With hybrid DFT (HSE06), we obtain for interstitial O near the interface of amorphous ZrO2 on amorphous SiO2 (0.6 Å into the amorphous ZrO2 from interface 1, bonded to 2 O at charge +2, bonded to 2 Si + 1 Zr at charge -2) (remark: one site in one model; the defect moves or rebonds away from this site; its depth differs with its charge; this method missed its lab check) an effective correlation energy U_eff at charge state +1 of 1.50 eV.
With DD-r2SCAN, we obtain for a Ca–N defect pair (Ca_Zr–N_O) in monoclinic ZrO2 (lowest-energy configuration for each charge state) (remark: the supercell may bias an open shell's anisotropy; not checked against measurements) a P_min (q = +1, EF at VBM), lowest principal value of the elastic dipole tensor Pij (P > 0 for expansion) of 10.0 eV, an intermediate principal value of the elastic dipole tensor (positive = expansive) for charge state +1, Fermi level at the VBM of 12.5 eV and a largest eigenvalue of the defect force-dipole tensor at charge +1, with the Fermi level at the valence band edge (positive when the defect expands the lattice) of 17.9 eV.
Calculations on grain-boundary diffusion of Si along the (11-24)[1-100] symmetric tilt boundary of hcp Ru with DFT (r2SCAN) (remark: this method missed its lab check) yield a total activation energy for diffusion along [1-100] of 2.69 eV, a total activation energy for diffusion along [22-4-3] of 2.22 eV, a change in diffusion activation energy from bulk to boundary (direction of lowest activation energy) of -2.10 eV and a minimum Qgb plus segregation energy, relative to lattice diffusion of -3.27 eV.
With HSE06 + one-dimensional multiphonon theory, we obtain for a C–P defect pair (C_Ge–P_Ge) in diamond-cubic Ge [Fd-3m] (N↑ − N↓ equivalent to 1 μB at q = 0 and 0 μB at q = -1) (remark: the pair isn't bound at some charges; from an extrapolated curve; such values missed their lab check badly, and real capture can be far faster) an electron trapping cross-section at 300 K, direct multiphonon mechanism, trap charge 0 before capture of 9e-15 cm², an electron trapping cross-section at 150 K, direct multiphonon mechanism, trap charge 0 before capture of 1.2e-14 cm², an electron trapping cross-section at 450 K, direct multiphonon mechanism, trap charge 0 before capture of 7.1e-15 cm², a nonradiative electron capture coefficient at 300 K, direct multiphonon emission, for a center initially in charge state 0 of 2.3e-07 cm³/s and an activation energy of the electron capture cross-section near 300 K, charge state 0 of -0.01 eV.
With LAK with a full core hole on r2SCAN geometries, we obtain for an O atom (neighbours In at 2.06 Å (which has 5 O), In at 2.09 Å (6 O), In at 2.11 Å (5 O)) in amorphous In-Ga oxide (In:Ga = 3:1) (defect-free, quenched sample 6, 1 eV broadening, energy scale calibrated to ZnO's measured peak) (remark: not checked against measurements; a learned potential made the glass) an O K-edge XAS peak cross-section (1st of 2 peaks) of 1.11 Mb and an O K-edge absorption cross section at the 2nd of 2 peaks of 0.77 Mb.
Calculations on substitutional Ge on the B site (Ge_B) in cubic BAs [F-43m] (lowest-energy configuration for each charge state) with DFT (r2SCAN) (remark: not checked against measurements) yield a relaxation volume of the defect with charge 0 of 15.7 Å^3, a dE_f/dε for biaxial strain in the (001) plane, tension positive, q = 0 of -213 meV/% and a formation energy change per unit tensile strain under [110] uniaxial stress, defect charge 0 of -105 meV/%.
With DD-r2SCAN, we obtain for F on O's site next to Mg on Al's site in rhombohedral LaAlO3 [R-3c] (in its lowest form at each charge) (remark: rough, as the host's stress is far from linear; the supercell may bias an open shell's anisotropy; not checked against measurements) a dE_f/dε_∥ ((001) biaxial strain, tension positive, charge state +2, EF = E_VBM) of -266 meV/%, a strain sensitivity of the defect formation energy under [100] uniaxial tensile stress, signed minimum over orientations (q = +2, Fermi level at VBM) of -82 meV/% and a maximum strain derivative of the defect formation energy over orientations, uniaxial tension along [100], charge state +2, Fermi level at the VBM of -42 meV/%.
Calculations on a Si atom (bonded to 4 O at 1.61 to 1.63 Å; 3.0 Å from the defect's centre; 1.1 Å into the amorphous SiO2 from the SiO2/HfO2 interface nearest the channel's upper face) at an O vacancy (charge 0; 0.9 Å into the amorphous SiO2 from the SiO2/HfO2 interface nearest the channel's upper face) in a stack of HfO2/SiO2 on Si(001) with PBEsol ΔSCF on HSE06 geometries (remark: atoms' shifts narrowly missed their lab check; one small model of the interface; includes a wider rearrangement of the stack; its carriers may lie in a trap of the stack's own; atoms move off their sites; a lower structure may be missing; the frozen core made Si's shifts 12% too large in test molecules; includes this model's interface dipole) yield a ΔBE(Si 2p), final-state term, w.r.t. mean line inside defect-free Si of 2.01 eV.